Computed values

Q: What does DFT-r2SCAN give for tetragonal Ba2 H2 Te1 in I4/mmm, tetragonal?
A: The mean electron effective mass is 0.47 electron masses.

Q: What does DFT-PBEsol give for the neutral point defect V_Co in tetragonal Al5 Co1 Cr1 in P4/mmm, tetragonal (supercell size: 28 atoms, reference: pure elements)?
A: The formation energy is 1.71 eV.

Task: estimate the DFT-r2SCAN result for a neutral Mg interstitial in Mg3MoO6 in R-3 (40-atom cell).
Answer: net spin moment of the cell 2 μB

Q: What does r2SCAN+rVV10 give for the neutral point defect H_i in monoclinic ordered Cd2Sn0.5Ge0.5O4 in C2/m, monoclinic (simulation box of 28 atoms)?
A: The calculated widest gap near the Fermi level is 0.630 eV and the calculated gap between filled and empty levels is 0.000 eV.

Q: What does DFT-HSE06 give for the (11-20) surface plane of trigonal ordered Mg0.25Cd0.75Se0.25Te0.75 in P3m1, trigonal (9.0-Å-thick slab)?
A: The calculated band gap is 2.50 eV.

Task: estimate the DFT-PBEsol result for monoclinic Pb3 Pt6 Sb1 Zn2 in Pm, monoclinic.
Answer: longitudinal speed of sound in a polycrystal 3.390 km/s, transverse speed of sound in a polycrystal 1.563 km/s and elastic Debye temperature 194.8 K

Task: estimate the SevenNet-l3i5 (machine-learned potential) result for rhombohedral F3 In1 K1 in R-3, rhombohedral.
Answer: shear modulus (Hill average) 10.63 GPa, Young's modulus (Hill average) 28.47 GPa, elastic constant C11 50.45 GPa, elastic constant C12 28.17 GPa, elastic constant C13 19.83 GPa and elastic constant C33 36.82 GPa

Task: estimate the DFT-r2SCAN result for Cs4CrSeS3 in Cm (remark: doubtful).
Answer: mean electron effective mass 2.44 electron masses

Q: What does HISS give for Ga8As7Sb in Pm?
A: The calculated widest gap near the Fermi level is 1.217 eV and the calculated gap between filled and empty levels is 1.217 eV.

Task: estimate the DFT-r2SCAN result for the neutral point defect V_O (site 12 of 12) in triclinic Mo1 O3 in P1, triclinic (simulation box of 32 atoms) (remark: doubtful).
Answer: net spin moment of the cell 0.375 μB and largest spin moment on one atom 0.109 μB

Task: estimate the r2SCAN+rVV10 result for orthorhombic As1 Hf2 Mo2 Si15 W4 in Amm2, orthorhombic.
Answer: density of states within about 0.4 eV of the Fermi level 0.255 states/eV per atom

Q: What does HSE06+D3 give for monoclinic ordered HfS0.5Se1.5 in P2/m, monoclinic?
A: The volume is 24.9 Å³ per atom.

Task: estimate the DFT-PBEsol result for monoclinic Ga1 Nb1 O5 Sr1 in C2/c, monoclinic.
Answer: hole mass (harmonic mean over directions) 2.578 m_e and median energy of the optical transitions 7.014 eV

Task: estimate the MACE-MPA-0 (machine-learned potential) result for the (100) surface of Ca2CuO2Cl2 in I4/mmm (9.6 Å film).
Answer: surface energy 0.81 J/m²

Q: What does HSE03 give for the (001) surface plane of orthorhombic Ni2 P1 Pd1 in Cmcm, orthorhombic (9.7-Å-thick slab) (remark: doubtful: it includes the strain energy of another functional's geometry)?
A: The surface energy is 1.86 J/m².

Q: What does DFT (LDA) give for the (11-20) surface plane of hexagonal Mo1 N2 in P-6m2, hexagonal (14.4-Å-thick slab) (remark: doubtful: it includes the strain energy of another functional's geometry)?
A: The surface energy is 3.56 J/m².

Task: estimate the DD-r2SCANH result for the point defect Sr_Ca in okayamalite (Ca2B2SiO7) (1 in every 8 substituted).
Answer: calculated widest gap near the Fermi level 9.450 eV and calculated gap between filled and empty levels 9.450 eV

Task: estimate the optPBE-vdW result for Li2EuGeS4 in I-42m.
Answer: largest spin moment on one atom 6.611 μB

Task: estimate the DFT-HSE06 result for monoclinic Ge1 Sn1 Te1 in P21/m, monoclinic.
Answer: calculated band gap 0.00 eV

Q: What does PET-OMat-S (machine-learned potential) give for a neutral Sc-on-Ba antisite in BaSc2HfO6 in Pmc21 (40-atom cell, from the pure elements)?
A: The formation energy is -1.13 eV.

Task: estimate the DFT-r2SCAN result for CsTiTe2 in C2/c.
Answer: volume 42.8 Å³ per atom

Q: What does DFT (LDA) give for the point defect Ta_Zn in wurtzite-derived ZnSiN2 (1 in every 8 substituted) (remark: doubtful)?
A: The net spin moment of the cell is 0.950 μB and the largest spin moment on one atom is 0.541 μB.

Task: estimate the DFT-PBEsol result for the (001) surface plane of tetragonal Pt4 Ru5 in I4/mmm, tetragonal (7.6-Å-thick slab).
Answer: calculated band gap 0.00 eV

Task: estimate the DFT-PBEsol result for the neutral point defect V_Ti (next to 6 N) in trigonal C1 Ga1 N1 Ti3 in P-3m1, trigonal (supercell size: 48 atoms, reference: pure elements).
Answer: formation energy 3.65 eV